{"compound": "Mo2CoNiSi2", "space_group": "R3m", "method": "PET-OMat-S (machine-learned potential)", "lowest optical phonon at the zone centre (negative if imaginary) [cm⁻¹]": 89.53}
{"compound": "Au₃CuIn", "space_group": "P2₁/c", "method": "GGA-PBEsol", "lowest optical phonon at the zone centre (negative if imaginary) [cm⁻¹]": 25.21}
{"compound": "CoCu", "space_group": "P4/nmm", "method": "MEAM (force field)", "lowest optical phonon at the zone centre (negative if imaginary) [cm⁻¹]": 131.6}
{"compound": "Ca₂Pd₆As₃", "space_group": "P6̄2m", "method": "GGA-PBEsol", "lowest optical phonon at the zone centre (negative if imaginary) [cm⁻¹]": 77.50}
{"compound": "ScMo₂Al₄", "space_group": "I4/mmm", "method": "PET-OMAD-S (machine-learned potential)", "lowest optical phonon at the zone centre (negative if imaginary) [cm⁻¹]": 141.3}
{"compound": "SmScGe", "space_group": "I4/mmm", "method": "MACE-MPA-0 (machine-learned potential)", "lowest optical phonon at the zone centre (negative if imaginary) [cm⁻¹]": 69.87}
{"compound": "MnRhCoZn", "space_group": "F-43m", "method": "r²SCAN", "remark": "doubtful", "lowest optical phonon at the zone centre (negative if imaginary) [cm⁻¹]": 162.3}
{"compound": "MgZr₃N₄", "space_group": "I4/mmm", "method": "GGA-PBEsol", "lowest optical phonon at the zone centre (negative if imaginary) [cm⁻¹]": 198.1}
{"compound": "ordered Cd₀.₈Hg₀.₂Se₀.₄Te₀.₆", "space_group": "R3m", "method": "Stillinger-Weber (force field)", "lowest optical phonon at the zone centre (negative if imaginary) [cm⁻¹]": 28.92}
{"compound": "Sr₈Ca", "space_group": "I4/mmm", "method": "GGA-PBEsol", "lowest optical phonon at the zone centre (negative if imaginary) [cm⁻¹]": 59.08}
{"compound": "SrNiGeN", "space_group": "P4/nmm", "method": "PET-OMat-S (machine-learned potential)", "lowest optical phonon at the zone centre (negative if imaginary) [cm⁻¹]": 91.35}
{"compound": "WMo₂AlN₄", "space_group": "P3m1", "method": "GGA-PBEsol", "lowest optical phonon at the zone centre (negative if imaginary) [cm⁻¹]": 45.10}